V2NbTa2C5 (Immm)
functional: revPBE
calculated band gap: 0.00 eV

Pd2Ni3 (I4/mmm), (110) surface, film thickness 7.6 Å
functional: MEAM (force field)
surface energy: 1.78 J/m²